First-principles data

vacancy-ordered double perovskite SnCs2Br6, gap: HSE06, wavelength: 589, thickness: 500 / r²SCAN+rVV10 with independent particles and HSE06's gap / electronic permittivity by independent particles: 3.58
GaAsO4 (#113), gap: HSE06, wavelength: 589, thickness: 500 / r²SCAN+rVV10 with independent particles and HSE06's gap / electronic permittivity by independent particles: 3.91
zircon-type ZrSiO4, gap: HSE06, wavelength: 193, thickness: 500 / r²SCAN with independent particles and HSE06's gap / electronic permittivity by independent particles: 3.57; vs measured: electronic permittivity = 3.84 (zircon, at optical frequencies, approximate)